DFT results

Ag<sub>5</sub>Sn (#155) was studied in r²SCAN, where its near-Fermi-level density of states (DOS, window half-width ≈ 0.4 eV) equals 0.272 states/eV per atom.